When Ga4Hf5Pb (#83) is calculated with DFT-r2SCAN, the theoretical density is 11.88 g/cm3, the decomposition energy ΔE_d (compound minus competing phases) is 85 meV/atom, the cohesive energy E_c is 5.03 eV/atom and the density of states at the Fermi level is 0.50 per eV per atom.

We ran DFT-r2SCAN on Cm2RuSi3 (#69) and found that its theoretical density is 9.43 g/cm3, its decomposition energy ΔE_d (compound minus competing phases) is 112 meV/atom, its cohesive energy E_c is 5.32 eV/atom and its density of states at the Fermi level is 0.55 per eV per atom.

When orthorhombic dichromium boride is calculated with DFT-r2SCAN, the theoretical density is 6.80 g/cm3, the decomposition energy ΔE_d (compound minus competing phases) is 58 meV/atom, the cohesive energy E_c is 4.61 eV/atom and the density of states at the Fermi level is 0.53 per eV per atom. Experiment gives it a density of 6.53 g/cm³ (orthorhombic, calculated from lattice constants).

When Al3Ni2Sc (#191) is calculated with DFT-r2SCAN, the theoretical density is 4.56 g/cm3, the decomposition energy ΔE_d (compound minus competing phases) is 31 meV/atom, the cohesive energy E_c is 4.67 eV/atom and the density of states at the Fermi level is 0.41 per eV per atom.

We ran r2SCAN+D4 on As4S3Se2 (#11) and found that its theoretical density is 3.83 g/cm3 and its decomposition energy ΔE_d (compound minus competing phases) is 19 meV/atom.

We ran DFT-r2SCAN on MgNa2Sn (#194) and found that its theoretical density is 2.85 g/cm3, its decomposition energy ΔE_d (compound minus competing phases) is -39 meV/atom and its cohesive energy E_c is 2.07 eV/atom.

When Mn2SiN4 (Fd-3m) is calculated with DFT-r2SCAN, the theoretical density is 5.10 g/cm3, the decomposition energy ΔE_d (compound minus competing phases) is 38 meV/atom and the cohesive energy E_c is 5.05 eV/atom.

We ran DFT-r2SCAN on Hf9IrOs3Si (#194) and found that its theoretical density is 14.96 g/cm3, its cohesive energy E_c is 7.27 eV/atom and its density of states at the Fermi level is 0.523 per eV per atom.

We ran r2SCAN+rVV10 on BaF11PPb2 (#65) and found that its theoretical density is 6.16 g/cm3, its decomposition energy ΔE_d (compound minus competing phases) is -2 meV/atom and its cohesive energy E_c is 4.52 eV/atom.

We ran DFT-r2SCAN on A-site-ordered perovskite Cu3LaO12V4 and found that its theoretical density is 6.07 g/cm3, its decomposition energy ΔE_d (compound minus competing phases) is 60 meV/atom, its cohesive energy E_c is 5.70 eV/atom and its density of states at the Fermi level is 0.32 per eV per atom.

We ran DFT-r2SCAN on ScPO4 (I41/a) and found that its theoretical density is 4.04 g/cm3, its decomposition energy ΔE_d (compound minus competing phases) is 107 meV/atom and its cohesive energy E_c is 6.19 eV/atom. In the lab, ScPO4 (tetragonal, I41/amd) shows a density of 3.7 g/cm³.

We ran r2SCAN+rVV10 on SnP2O6Cl2 (P-3) and found that its theoretical density is 2.83 g/cm3, its decomposition energy ΔE_d (compound minus competing phases) is 15 meV/atom and its cohesive energy E_c is 4.74 eV/atom.

We ran DFT-r2SCAN on Li4O4Rh (#136) and found that its theoretical density is 3.29 g/cm3, its decomposition energy ΔE_d (compound minus competing phases) is 164 meV/atom and its cohesive energy E_c is 4.12 eV/atom.

When HfSiTa (#189) is calculated with DFT-r2SCAN, the theoretical density is 12.26 g/cm3, the decomposition energy ΔE_d (compound minus competing phases) is 100 meV/atom, the cohesive energy E_c is 6.97 eV/atom and the density of states at the Fermi level is 0.89 per eV per atom.

We ran DFT-r2SCAN on KO5PTc (#33) and found that its theoretical density is 3.68 g/cm3, its decomposition energy ΔE_d (compound minus competing phases) is -41 meV/atom and its cohesive energy E_c is 5.28 eV/atom.

When V (vanadium) (#229) (without spin polarization) is calculated with DFT-r2SCAN, the theoretical density is 6.38 g/cm3, the cohesive energy E_c is 4.67 eV/atom and the density of states at the Fermi level is 1.67 per eV per atom. In the lab, V (Im-3m) shows a cohesive energy of 5.3 eV per atom (0 K). In the lab, V (cubic, Im-3m) shows a density of 6110 kg/m³, or 6.11 g/cm³ (298 K).

We ran DFT-r2SCAN on P4Pb3S15Tl4 (#1) and found that its theoretical density is 4.67 g/cm3 and its cohesive energy E_c is 3.36 eV/atom.

We ran r2SCAN+rVV10 on Cl6HgRb4 (#229) and found that its theoretical density is 3.24 g/cm3, its decomposition energy ΔE_d (compound minus competing phases) is 68 meV/atom and its cohesive energy E_c is 2.94 eV/atom.

We ran DFT-PBEsol on Ca2BN2Cl (R-3m) and found that its theoretical density is 2.49 g/cm3. Experiment gives Ca2BN2Cl (orthorhombic) a density of 2.523 g/cm³ (from X-ray cell).

When Ca3F10Li4 (#139) is calculated with DFT-r2SCAN, the theoretical density is 2.97 g/cm3, the decomposition energy ΔE_d (compound minus competing phases) is 39 meV/atom and the cohesive energy E_c is 4.96 eV/atom.

We ran DFT-r2SCAN on orthorhombic CsSnBr3 (Pnma) and found that its theoretical density is 4.17 g/cm3, its decomposition energy ΔE_d (compound minus competing phases) is -9 meV/atom and its cohesive energy E_c is 2.95 eV/atom.

When Fe3O6V (#155) is calculated with r2SCAN+U, the theoretical density is 5.12 g/cm3.

We ran r2SCAN+U on Cr2FeLiO7 (#5) and found that its theoretical density is 3.66 g/cm3.

When heterosite ferric phosphate is calculated with r2SCAN+U, the theoretical density is 3.64 g/cm3. Experiment gives it a density of 3.672 g/cm³ (heterosite, calculated from X-ray cell).

We ran DFT-r2SCAN on InNa3O5Th (#8) and found that its theoretical density is 6.02 g/cm3, its decomposition energy ΔE_d (compound minus competing phases) is 67 meV/atom and its cohesive energy E_c is 4.96 eV/atom.

When ZrNi5 (P6/mmm) is calculated with DFT-r2SCAN, the theoretical density is 8.52 g/cm3, the cohesive energy E_c is 5.10 eV/atom and the density of states at the Fermi level is 0.801 per eV per atom.

When Co3MnSc2 (#166) is calculated with DFT-r2SCAN, the theoretical density is 6.18 g/cm3, the cohesive energy E_c is 4.52 eV/atom and the density of states at the Fermi level is 0.68 per eV per atom.

We ran DFT-r2SCAN on Rb2TiO3 (rubidium metatitanate) (#64) and found that its theoretical density is 3.71 g/cm3, its decomposition energy ΔE_d (compound minus competing phases) is 6 meV/atom and its cohesive energy E_c is 5.07 eV/atom.

When Fe(IO3)3 (P63) is calculated with DFT-r2SCAN, the theoretical density is 4.93 g/cm3, the decomposition energy ΔE_d (compound minus competing phases) is -39 meV/atom and the cohesive energy E_c is 3.16 eV/atom. When Fe(IO3)3 (phase not stated) is measured, the density is 4.8 g/cm³ (293 K).

When DyMgRhPb (F-43m) is calculated with DFT-r2SCAN, the theoretical density is 9.73 g/cm3 and the density of states at the Fermi level is 0.52 per eV per atom.

We ran DFT-r2SCAN on Cr3Cu2S8Sb (#166) and found that its theoretical density is 4.36 g/cm3, its decomposition energy ΔE_d (compound minus competing phases) is -23 meV/atom, its cohesive energy E_c is 3.94 eV/atom and its density of states at the Fermi level is 0.03 per eV per atom.

We ran DFT-r2SCAN on NiIr5Si4 (P3m1) and found that its theoretical density is 12.96 g/cm3, its decomposition energy ΔE_d (compound minus competing phases) is 298 meV/atom, its cohesive energy E_c is 6.26 eV/atom and its density of states at the Fermi level is 0.52 per eV per atom.